Simulation summary

- Cu (space group Fm-3m, no. 225), W-Cl pair (W on Cu's site and Cl on Cu's site), 108-site supercell, 4.92 Å apart, on lattice sites 5.05 Å apart, sharing 1 host neighbour: r2SCAN meta-GGA change in relaxation volume upon pair formation 0.2 Å^3, greatest distance moved by a host atom 0.11 Å, partial charge on tungsten from Bader analysis 0.57 e, minimum W-Cu distance 2.51 Å, displacement of W from the ideal lattice site 0.02 Å, partial charge on chlorine from Bader analysis -0.60 e
- Al (space group Fm-3m, no. 225), Ti-S pair (Ti on Al's site and S off-centre on a vacant Al site), 108-site supercell, 4.44 Å apart, on lattice sites 4.88 Å apart, sharing 2 host neighbours, S beside 5 Al: r2SCAN meta-GGA change in relaxation volume upon pair formation -0.1 Å^3, greatest distance moved by a host atom 0.20 Å, partial charge on titanium from Bader analysis 0.92 e, minimum Ti-Al distance 2.78 Å, displacement of Ti from the ideal lattice site 0.04 Å, partial charge on sulfur from Bader analysis -1.82 e